First-principles data

Calculations on the surface reaction CHCHCHC(CH)CHC_ads → CCHCHC(CH)CHC_ads + H_ads on single-crystal Ru(0001) with RPBE//rev-vdW-DF2 yield an activation barrier from the adsorbed reactant of 0.25 eV.
With optB88-vdW//rev-vdW-DF2, we obtain for Br atom transfer from adsorbed SiBr3I to the Si-terminated NbSi2(10-12) surface, leaving SiBr2I* (remark: the same calculation in rev-vdW-DF2 missed its lab check; only an estimate, as no saddle converged) an activation barrier from the adsorbed reactant of 0.38 eV and an energy of the transition state relative to the gas-phase reactant of -0.37 eV.
Calculations on the formation of Al(Me-amd)(C2H5)* and C2H5* from Al(Me-amd)(C2H5)2* at the Al/Ir-terminated (110) surface of IrAl (Me-amd: N,N'-dimethylacetamidinate) with r2SCAN+rVV10//rev-vdW-DF2 (remark: the same calculation in rev-vdW-DF2 missed its lab check) yield an activation barrier from the adsorbed reactant of 0.05 eV and an energy of the transition state relative to the gas-phase reactant of -2.40 eV.
With r2SCAN+rVV10//rev-vdW-DF2, we obtain for the surface reaction BH2Cl_ads → BHCl_ads + H_ads on single-crystal Co(0001) (remark: the same calculation in rev-vdW-DF2 missed its lab check) an activation barrier from the adsorbed reactant of 0.34 eV and an energy of the transition state relative to the gas-phase reactant of -1.85 eV.
With rev-vdW-DF2, we obtain for the reaction CH3NHCH2* → CH3NHCH* + H* on Rh(111) (remark: this method missed its lab check) an activation barrier from the adsorbed reactant of 0.44 eV.
Calculations on Al–Cl bond cleavage in adsorbed Al(N(CH3)2)Cl to give adsorbed Al(N(CH3)2) and Cl on Al/Ni-terminated NiAl(110) with r2SCAN+rVV10//rev-vdW-DF2 (remark: the same calculation in rev-vdW-DF2 missed its lab check) yield an activation barrier from the adsorbed reactant of 1.03 eV.
With optB88-vdW//rev-vdW-DF2, we obtain for the reaction Zn(acac)* → Zn* + acac* on Ni(111) (acac: acetylacetonate) (remark: the same calculation in rev-vdW-DF2 missed its lab check) an activation barrier from the adsorbed reactant of 0.52 eV.
With RPBE//rev-vdW-DF2, we obtain for the reaction Mo(CH2CHCH2)Cp(CO)2* → Mo(CH2CHCH2)(CO)2* + (Cp)* on Mo(110) precovered with 2.9 CH2CHCH2 per nm² (simulation cell of 1.75 nm² in the surface plane) (remark: the layer rearranges into a higher form than its reference, and a lower one may exist; an adsorbed state may be short-lived; the search may have missed a lower arrangement of the layer; a lower path may have been missed; only an estimate, as no saddle converged; DFT didn't follow the whole path; the reactant is unbound in this method, so this means little) an activation barrier from the adsorbed reactant of 2.29 eV.
With optB88-vdW//rev-vdW-DF2, we obtain for the reaction Al(CH3)3* → Al(CH3)2* + CH3* on Al-terminated θ-CuAl2(001) precovered with 15.7 Al per nm² (simulation cell of 1.46 nm² in the surface plane) (remark: the same calculation in rev-vdW-DF2 missed its lab check on clean surfaces' barriers; the surface itself rearranges; an adsorbed state may be short-lived) an activation barrier from the adsorbed reactant of 0.04 eV.
Calculations on decomposition of H2* to 2 H* on Al-terminated Al3Ti(110) with RPBE//rev-vdW-DF2 (remark: DFT didn't follow the whole path) yield an activation barrier from the adsorbed reactant of 0.55 eV and an energy of the transition state relative to the gas-phase reactant of 0.56 eV.
With optB88-vdW//rev-vdW-DF2, we obtain for CCHCH(O)CHC* → CCHCHO* + CHC* on Ir(111) (remark: the same calculation in rev-vdW-DF2 missed its lab check) an activation barrier from the adsorbed reactant of 0.84 eV.
Calculations on the reaction COOH* → CO* + OH* on Ni-terminated δ-Ni2Si(100) (axes b < a < c) with RPBE//rev-vdW-DF2 yield an activation barrier from the adsorbed reactant of 0.23 eV.
With optB88-vdW//rev-vdW-DF2, we obtain for SiF* → F* + Si* on the Si-terminated (111) surface of CoSi2 (remark: the same calculation in rev-vdW-DF2 missed its lab check; the saddle has no imaginary mode on a rigid slab) an activation barrier from the adsorbed reactant of 0.78 eV.
With RPBE//rev-vdW-DF2, we obtain for CHCN* → CH* + CN* on Cu(111) an activation barrier from the adsorbed reactant of 1.38 eV.
Calculations on the reaction H2* → 2 H* on Si-terminated Mo3Si(110) with r2SCAN+rVV10//rev-vdW-DF2 (remark: the same calculation in rev-vdW-DF2 missed its lab check) yield an activation barrier from the adsorbed reactant of 0.26 eV and an energy of the transition state relative to the gas-phase reactant of -0.19 eV.
Calculations on the dissociation of adsorbed SiBrN(CH3)2 into adsorbed N(CH3)2 and SiBr on the Si-terminated (112) surface of tetragonal MoSi2 with RPBE//rev-vdW-DF2 yield an activation barrier from the adsorbed reactant of 0.04 eV.
With optB88-vdW//rev-vdW-DF2, we obtain for the reaction Al(C2H5)3* → Al(C2H5)2* + C2H5* on Al-terminated RuAl(100) precovered with 4.7 C2H5 per nm² (simulation cell of 1.07 nm² in the surface plane) (remark: the same calculation in rev-vdW-DF2 missed its lab check on clean surfaces' barriers; the barrier may be too high, as the path starts above the reactants' lowest state; the layer rearranges into a higher form than its reference, and a lower one may exist) an activation barrier from the adsorbed reactant of 1.68 eV and an energy of the transition state relative to the gas-phase reactant of 0.75 eV.
Calculations on the reaction Ti(CH3CH(CH3)OH)(CH3CH(CH3)O)2(NH)* → Ti(CH3CH(CH3)O)2(NH)* + CH3CH(CH3)OH* on N/Ti-terminated TiN(100) with RPBE//rev-vdW-DF2 yield an activation barrier from the adsorbed reactant of 0.39 eV.
With r2SCAN+rVV10//rev-vdW-DF2, we obtain for the surface reaction SiF(CH3)2_ads → Si(CH3)2_ads + F_ads on single-crystal W(110) (remark: the same calculation in rev-vdW-DF2 missed its lab check) an activation barrier from the adsorbed reactant of 0.48 eV.
With r2SCAN+rVV10//rev-vdW-DF2, we obtain for the CHC* → C2* + H* step on the Al-terminated γ-TiAl(110) slab (remark: the same calculation in rev-vdW-DF2 missed its lab check; the slab's lower magnetic state isn't used) an activation barrier from the adsorbed reactant of 1.41 eV.
With optB88-vdW//rev-vdW-DF2, we obtain for Al–Br bond cleavage (Al(N(CH3)2)3Br* → Al(N(CH3)2)3* + Br*) on the Al/Sc termination of Al3Sc(111) (remark: the same calculation in rev-vdW-DF2 missed its lab check) an activation barrier from the adsorbed reactant of 0.62 eV.
Calculations on the reaction Co(acac)* → Co(CH3C(O)CHC(CH2)O)* + H* on Al/Co-terminated CoAl(110) (acac: acetylacetonate) with r2SCAN+rVV10//rev-vdW-DF2 (remark: the same calculation in rev-vdW-DF2 missed its lab check; the energy of spin polarization is rev-vdW-DF2's; the program warned about an electronic state; the slab's lower magnetic state isn't used) yield an activation barrier from the adsorbed reactant of 0.86 eV.
With RPBE//rev-vdW-DF2, we obtain for the decomposition of surface-bound Al(CH3)3Br to surface-bound Al(CH3)2Br and CH3 on aluminum-terminated Al3Ta(110) an activation barrier from the adsorbed reactant of 0.35 eV.
Calculations on cyclo[CH(SiH)CHCHCHCH]* → cyclo[CH(Si)CHCHCHCH]* + H* on the Si-terminated (10-12) surface of TaSi2 with RPBE//rev-vdW-DF2 yield an activation barrier from the adsorbed reactant of 0.02 eV.